* wurtzite Al0.75Y0.25N(0001) thin-film capacitor with its top and bottom Mo(110) electrodes shorted together, 8 cation planes thick, ordered alloy with zigzag chains of the rarer cation, bcc Mo strained to fit the film, single domain, at the interface that the polarization points away from: r²SCAN+rVV10 (remark: not checked against measurements; the electrode is strained by up to 5.1%; an interface reacted) area-normalised count of contacts from film yttrium to electrode molybdenum 12.1 per nm², min. contact length (film Y to electrode Mo) 2.95 Å, ⟨d⟩ of Y(film)–Mo(electrode) contacts 3.43 Å